DFT results

zinc-blende GaAs in F-43m, Ga on As's site next to interstitial H, net spin 1 μB at charge 0 and 0 μB at charge -1 | hybrid DFT (HSE06) | configuration-coordinate difference ΔQ between the q = 0 and q = -1 equilibrium geometries 2.40 amu^½ Å | maximum displacement of any atom between the q = 0 and q = -1 geometries 0.12 Å
α-quartz SiO2 in P3221, interstitial B, net spin 0 μB at charge -1 and 1 μB at charge -2, in a metastable form at charge -2 | DD-r2SCAN | configuration-coordinate difference ΔQ between the q = -1 and q = -2 equilibrium geometries 3.60 amu^½ Å | maximum displacement of any atom between the q = -1 and q = -2 geometries 0.49 Å
4H-SiC, pair made of O in an interstitial position and a C interstitial, total magnetization (μB): 1 for q = -1, 0 for q = -2 | DFT (r2SCAN) | configuration-coordinate difference ΔQ between the q = -1 and q = -2 equilibrium geometries 2.89 amu^½ Å | maximum displacement of any atom between the q = -1 and q = -2 geometries 0.45 Å
monoclinic Ga2O3, pair made of a vacancy on the Ga sublattice and Mg on the Ga site, Ga site of CN 4 (mean Ga–O 1.84 Å) plus Ga site of CN 6 (mean Ga–O 2.00 Å), net spin 1 μB at charge +1, 2 μB at charge 0, metastable at charges +1 and 0 | HISS (remark: the same atoms are lower as another defect; may be a broken-symmetry spin state; one charge is never the lowest (negative U); the pair isn't bound at some charges) | configuration-coordinate difference ΔQ between the q = +1 and q = 0 equilibrium geometries 2.53 amu^½ Å | maximum displacement of any atom between the q = +1 and q = 0 geometries 0.14 Å
α-Al2O3 in #167, pair made of a vacancy on the O sublattice and N on the O site, total magnetization (μB): 0 for q = +1, 1 for q = 0 | HISS | configuration-coordinate difference ΔQ between the q = +1 and q = 0 equilibrium geometries 1.91 amu^½ Å | maximum displacement of any atom between the q = +1 and q = 0 geometries 0.20 Å
wurtzite AlN, As on the Al site, total magnetization (μB): 0 for q = +2, 1 for q = +1 | DFT (r2SCAN) (remark: one charge is never the lowest (negative U)) | configuration-coordinate difference ΔQ between the q = +2 and q = +1 equilibrium geometries 1.44 amu^½ Å | maximum displacement of any atom between the q = +2 and q = +1 geometries 0.22 Å
β-Si3N4 in P63/m, interstitial O next to interstitial O, net spin 0 μB at charge 0 and 1 μB at charge -1, in a metastable form at charge -1 | HISS | configuration-coordinate difference ΔQ between the q = 0 and q = -1 equilibrium geometries 2.43 amu^½ Å | maximum displacement of any atom between the q = 0 and q = -1 geometries 0.37 Å
zinc-blende GaP in #216, Os on the Ga site, total magnetization (μB): 1 for q = 0, 2 for q = -1 | DFT (r2SCAN) (remark: the spin is unsure) | configuration-coordinate difference ΔQ between the q = 0 and q = -1 equilibrium geometries 1.97 amu^½ Å | maximum displacement of any atom between the q = 0 and q = -1 geometries 0.09 Å
monoclinic HfO2 in P21/c, Mg on Hf's site next to a vacancy of O, on the O site with 3 Hf neighbours at a mean 2.08 Å, net spin 1 μB at charge +1 and 0 μB at charge 0 | hybrid DFT (HSE06) (remark: one charge is never the lowest (negative U)) | configuration-coordinate difference ΔQ between the q = +1 and q = 0 equilibrium geometries 3.27 amu^½ Å | maximum displacement of any atom between the q = +1 and q = 0 geometries 0.25 Å